First-principles data

Y$_{8}$SiP$_{3}$Te$_{4}$ (R$\bar{3}$m); r2SCAN+rVV10; interband part of Im ε(ω) at a photon energy of 3 eV: 8.4; interband part of Im ε(ω) at a photon energy of 5 eV: 9.9
Ba$_{4}$PtGa$_{4}$ (P4$_{2}$/nmc); r2SCAN; volume-normalized absorption cross section of a small nanosphere in water (400–700 nm): 17 μm²/μm³; volume-normalized absorption cross section of a small nanosphere in water (700–1350 nm): 4.5 μm²/μm³
C17H13NO4 (P21); r2SCAN+rVV10; DOS effective mass m$_{d}$* of the conduction band: 9.1 m_0; conduction-band effective DOS at 300 K: 6.9e+20 cm^-3; spacing of the two lowest CBs: 0.00 eV; effective hole mass: 15 m_0; m$_{h}$* (DOS): 10 m_0; effective density of states in the valence band at 300 K: 8e+20 cm^-3
RaP3 (C2/m); r2SCAN+rVV10; Ra-site V$_{zz}$: -4.43 ×10²¹ V/m²; (V$_{xx}$ − V$_{yy}$)/V$_{zz}$ at the Ra site: 0.71
Ti$_{9}$Te$_{16}$ (P2/m); HSE06; highest Ti on-site moment magnitude within atom-centered spheres: 1.01 Bohr magnetons
YCu$_{4}$Zn (F$\bar{4}$3m); r2SCAN; volume-normalized absorption cross section of a small nanosphere in water (400–700 nm): 17 μm²/μm³; volume-normalized absorption cross section of a small nanosphere in water (700–1350 nm): 4.5 μm²/μm³
La$_{2}$Pd$_{2}$SiAs (P$\bar{6}$m2); r2SCAN; per-atom electron population of the occupied Si(3p) states: 3.1; occupied Si 3p band center relative to the Fermi level: -1.94 eV; per-atom electron population of the occupied As(4s) states: 1.5; occupied As 4s band center relative to the Fermi level: -11.04 eV; per-atom electron population of the occupied As(4p) states: 3.8; occupied As 4p band center relative to the Fermi level: -2.91 eV
Ag7Zn2Sn2 (Cm); r2SCAN; Ag 4d partial density of states at the Fermi level per eV per Ag atom: 0.039; Zn 3d partial density of states at the Fermi level per eV per Zn atom: 0.005; Sn 5s partial density of states at the Fermi level per eV per Sn atom: 0.051; Sn 5p partial density of states at the Fermi level per eV per Sn atom: 0.48
SrCoGa (P4/nmm); r2SCAN+rVV10; mean Sr Bader volume: 22.2 Å3; mean Co Bader volume: 17.1 Å3; mean Ga Bader volume: 28.4 Å3
MgAgZn$_{2}$ (Pmmn); r2SCAN; g(E$_{F}$): 0.23 per eV per atom
BaCuBr$_{5}$ (C2/c); r2SCAN+rVV10; formation energy: -1.21 eV/atom
Bi$_{2}$GeS$_{4}$ (R$\bar{3}$m); r2SCAN+rVV10; bulk-to-shear modulus ratio: 1.60; longitudinal sound velocity v$_{L}$: 3.48 km s⁻¹; speed of sound (transverse waves): 2.03 km s⁻¹; average elastic wave velocity v$_{m}$: 2.25 km s⁻¹; θ$_{D}$: 232 K; theoretical minimum κ$_{L}$: 0.50 W/m·K